Simulation summary

Task: estimate the Hartree-Fock+SOC result for orthorhombic Be1 Cd3 Se2 Te2 (Cmm2, orthorhombic).
Answer: bulk modulus B 46 GPa

Q: What does HSE06 give for RbBeSb (P-6m2)?
A: The bulk modulus B is 32 GPa.